{"formula": "trigonal Cd2Cu2Ba3As4", "sg": "P-3m1, #164", "xc": "MACE-MPA-0 (machine-learned potential)", "cell volume per atom [Å³ per atom]": 27.0}
{"formula": "tetragonal ZnTe (zinc telluride)", "sg": "I4/m, #87", "xc": "HSE06", "remark": "doubtful: it includes the strain energy of another functional's geometry", "E_f [eV atom⁻¹]": -0.49, "experiment": "ZnTe (F-43m): formation enthalpy = -28.5 kcal/mol (298 K)"}
{"formula": "cubic ZnW2Se4", "sg": "Fd-3m, #227", "xc": "PBEsol", "bulk modulus K [GPa]": 104}
{"formula": "orthorhombic PdWNbZr", "sg": "Immm, #71", "case": "+2% uniaxial deformation along [010]", "xc": "r2SCAN", "unit cell dimension a [Å]": 3.385, "unit-cell edge length b [Å]": 4.611, "lattice parameter c [Å]": 17.91, "density ρ [g/cm3]": 11.27, "⟨dNN⟩ [Å]": 2.790, "shortest Pd–neighbor distance in the first coordination shell [Å]": 2.775}
{"formula": "tetragonal Pt4Ir", "sg": "I4/m, #87", "xc": "r2SCAN", "density ρ [g/cm3]": 21.45, "⟨dNN⟩ [Å]": 2.755, "unit cell dimension a [Å]": 6.199, "lattice parameter c [Å]": 3.919, "mean distance between the platinum site and the 12 closest atoms [Å]": 2.773}
{"formula": "monoclinic Sr2Li3NaSe4", "sg": "Cm, #8", "xc": "LDA", "E_f [eV atom⁻¹]": -1.65}
{"formula": "tetragonal SnYLa2N", "sg": "P4/mmm, #123", "xc": "r2SCAN", "electronic density of states near the Fermi level (within about 0.2 eV) [states/eV per atom]": 0.695, "isotropically averaged Drude plasma energy [eV]": 4.045, "free-carrier plasma energy in the ab plane [eV]": 4.000, "Drude plasma frequency for light polarized along c [eV]": 4.133, "⟨ρλ⟩ (orientational average) [10⁻¹⁶ Ω m²]": 14.82, "basal-plane ρλ [10⁻¹⁶ Ω m²]": 15.26}
{"formula": "tetragonal SnCaN2", "sg": "I-42d, #122", "xc": "r2SCAN", "me* [mₑ]": 0.27}
{"formula": "rhombohedral GaZnCuSr", "sg": "R3m, #160", "xc": "LDA", "remark": "doubtful: it includes the strain energy of another functional's geometry", "E_f [eV atom⁻¹]": -0.25}
{"formula": "trigonal RhNa2O2F", "sg": "P-3m1, #164", "xc": "PBEsol", "lowest ω_opt(Γ) (< 0 if imaginary) [cm⁻¹]": 115.9, "κl,avg (300 K) [W/mK]": 17.60, "κL perpendicular to c at 300 K [W/mK]": 23.98, "lattice thermal conductivity parallel to c (300 K) [W/mK]": 4.826, "direction-averaged lattice contribution to the thermal conductivity at 300 K with every element isotopically pure [W/mK]": 17.61, "mean high-frequency relative permittivity": 4.929}
{"formula": "Zr2V2SnGe", "sg": "Imma", "xc": "optPBE-vdW", "cell volume per atom [Å³ per atom]": 18.5}
{"formula": "rhombohedral W2SrBa2O9", "sg": "R-3m, #166", "xc": "SOGGA11", "mean high-frequency relative permittivity": 4.579, "directionally averaged long-wavelength refractive index": 2.140, "optical anisotropy Δn (ne − no)": -0.139}
{"formula": "AgSeO3", "sg": "P21/m", "xc": "r2SCAN", "first-shell ⟨d⟩ at the Se site [Å]": 1.814}
{"formula": "triclinic Mg2Si2P2SbAs", "sg": "P1, #1", "xc": "r2SCAN", "me* [mₑ]": 0.31}
{"formula": "monoclinic Au3Rb2CsBr6", "sg": "C2/m, #12", "xc": "MS-B86bl", "me* [mₑ]": 0.68}
{"formula": "trigonal Al10MoW", "sg": "P312, #149", "xc": "PBEsol", "lowest ω_opt(Γ) (< 0 if imaginary) [cm⁻¹]": 129.4, "300 K lattice-scattering resistivity in the basal plane [uOhm cm]": 10.75, "phonon resistivity ρph parallel to c at T = 300 K [uOhm cm]": 16.27, "dimensionless electron–phonon coupling λel-ph": 0.164, "electron MFP at 300 K [nm]": 21.54}
{"formula": "monoclinic Ti4SiSn", "sg": "C2/m, #12", "case": "lattice parameters set to Ti4AlSn values", "xc": "r2SCAN+SOC", "electronic density of states near the Fermi level (within about 0.2 eV) [states/eV per atom]": 0.819}
{"formula": "InZrF5", "sg": "Imm2", "xc": "PBEsol", "θD^el [K]": 194.4}
{"formula": "monoclinic Al2Ga2Ca2Se7S", "sg": "Pm, #6", "xc": "PBEsol", "remark": "doubtful", "mean high-frequency relative permittivity": 6.161, "directionally averaged long-wavelength refractive index": 2.482}
{"formula": "orthorhombic Mg2OS", "sg": "Pmmn, #59", "xc": "PBEsol", "remark": "without LO-TO splitting", "highest Γ-point phonon frequency [cm⁻¹]": 601}
{"formula": "orthorhombic Pt3Ta", "sg": "Fmmm, #69", "xc": "vdW-DF2", "electronic density of states near the Fermi level (within about 0.4 eV) [states/eV per atom]": 0.511}
{"formula": "tetragonal ZnRh2Nb", "sg": "I4/mmm, #139", "xc": "PBEsol", "cell volume per atom [Å³ per atom]": 14.3}
{"formula": "monoclinic Ti2La2GeO9", "sg": "C2/m, #12", "xc": "MACE-MPA-0 (machine-learned potential)", "max. Γ phonon freq. (computed cell) [cm⁻¹]": 818.3}
{"formula": "monoclinic CaK2Cl4", "sg": "C2/m, #12", "case": "+2% equibiaxial strain in (010)", "xc": "PBEsol", "ε(0)": 6.7}